Calculated properties

aqueous-phase [Cu(CH4N2O)(H2O)2]+ (T-shaped, singlet, ligand bound by 1 carbonyl O; ligand, in any protonation state: urea) was studied in B3LYP-D4/C-PCM with 12 explicit outer waters, where its mean bond length from Cu to the ligand's carbonyl O equals 1.931 Å, its mean Cu–O(water) bond distance equals 2.134 angstrom, its hydrogen-bond number N_HB (donor: solute, acceptor: outer waters) equals 6 and its number of hydrogen bonds donated to the solute by outer-shell water molecules equals 2.